DFT results

MoPt2-type Pt2W, monocrystalline with (011) top facet, current flow in the plane of that facet and normal to [100], zero surface specularity | r2SCAN + a Boltzmann size-effect model (remark: not checked against measurements; its bulk resistivity comes from a calculation that missed its lab check) | thin-film resistivity at 295 K (5 nm thick): 54.8 μΩ cm | thin-film resistivity at 295 K (10 nm thick): 44.5 μΩ cm | thin-film resistivity at 295 K (20 nm thick): 39.3 μΩ cm